ordered Ge₁.₅Si₁.₅C (space group Pmm2); SCAN; median photon energy of the optical transitions: 4.575 eV
BaSrAgBi (space group F4̄3m); HLE17; median photon energy of the optical transitions: 1.091 eV
chalcopyrite AGSe; rSCAN; median photon energy of the optical transitions: 4.794 eV
Al₆NP₄As (space group P3m1), under 6 GPa pressure; r2SCAN; median photon energy of the optical transitions: 5.564 eV
Ag₄C₄N₄Te₃S (space group Pm); Hartree-Fock; median photon energy of the optical transitions: 13.03 eV
YbFCl (space group P4/nmm), under 6 GPa pressure; Hartree-Fock (remark: 4f levels left out); median photon energy of the optical transitions: 20.56 eV
Pb₄SSe₂Te (space group Cmme); MN12-SX; median photon energy of the optical transitions: 3.214 eV
ordered Cd₀.₇₅Hg₀.₂₅S (space group R3m), biaxial ε_∥ = +3%, (112̄0) plane; mBJ; median photon energy of the optical transitions: 6.673 eV
Hf₃SnS₇Se (space group P3m1); rev-vdW-DF2; median photon energy of the optical transitions: 4.089 eV; hole effective mass (harmonic mean over directions): 0.313 m_e
Cu₂MgSiSSe₃ (space group Cm); PBEsol; median photon energy of the optical transitions: 4.604 eV; hole effective mass (harmonic mean over directions): 0.385 m_e
SiCl₃ (space group R3̄), under 1.5 GPa pressure; r²SCAN+D3(BJ); median photon energy of the optical transitions: 10.20 eV
CoCl3 (space group R-3); r²SCAN+rVV10; median photon energy of the optical transitions: 4.000 eV; total-energy difference E − E_C2/m: 0.65 meV/atom
FeNiHf₂O₆ (space group R3); r2SCAN; median photon energy of the optical transitions: 7.219 eV
AgSnTlS₃ (space group Cmcm); r2SCAN; median photon energy of the optical transitions: 3.620 eV
NaLi₂AcP₂ (space group P3̄m1), ε_[0001] = -0.8%, uniaxial; PBEsol; median photon energy of the optical transitions: 3.516 eV; strain energy per atom: 0.387 meV/atom; uniaxial normal stress (compression negative): -0.709 GPa
silica (space group P6₃22), under uniaxial strain of -2.4% in the [112̄0] direction, other dimensions fixed; TASK; median photon energy of the optical transitions: 17.22 eV
LaAlSiO₅ (space group C2/c); LAK; median photon energy of the optical transitions: 11.64 eV
HfTiFe₃Sb₂ (space group R3m), in the unit cell of HfTiFe₃As₂; PBEsol; median photon energy of the optical transitions: 2.448 eV
Sr₃MoO₆ (space group C2/m); mBEEF; median photon energy of the optical transitions: 7.869 eV
chalcopyrite magnesium silicon arsenide; SCAN; median photon energy of the optical transitions: 4.532 eV
SnZnSi₂O₆ (space group R3), in the unit cell of SnZnGe₂O₆; r²SCAN+rVV10; median photon energy of the optical transitions: 8.431 eV
BaAgPSe4 (space group I-4); mBJ; median photon energy of the optical transitions: 5.950 eV
Mg2PN3 (space group Cmce); PBEsol; median photon energy of the optical transitions: 8.297 eV
ZnInAsSe (space group R3m), biaxial ε_∥ = +4.5%, (0001) plane; r2SCAN; median photon energy of the optical transitions: 3.881 eV; strain energy per atom: 36.00 meV/atom; avg. in-plane stress (+ = tension): 4.560 GPa
ZnSnO3 (space group P4/mbm); HSE06+BSE; median photon energy of the optical transitions: 7.077 eV
Tl2GeClBr3 (space group Immm); LDA; median photon energy of the optical transitions: 4.365 eV
ordered W₀.₇₅Mo₀.₂₅O₃ (space group I4mm), ε_[100] = +2.4%, uniaxial; TASK; median photon energy of the optical transitions: 5.191 eV
sulfur (space group P1̄), under 1 GPa pressure; rev-vdW-DF2; median photon energy of the optical transitions: 5.071 eV
In2B2Al3As7 (space group R3m), -3% biaxial strain in the (0001) plane; MVS; median photon energy of the optical transitions: 5.149 eV
silver pyrosilicate (space group P2/c); r2SCAN (remark: doubtful: the cell may not be fully relaxed); median photon energy of the optical transitions: 5.872 eV
LaYbH₂O₄ (space group Pm), biaxially strained by -2.4% in the (100) plane, cell otherwise fixed; r2SCAN (remark: 4f levels left out); median photon energy of the optical transitions: 10.57 eV; strain energy per atom: 11.94 meV/atom; avg. in-plane stress (+ = tension): -6.673 GPa
PbN₃Cl (space group P2₁/m); MS1; median photon energy of the optical transitions: 5.571 eV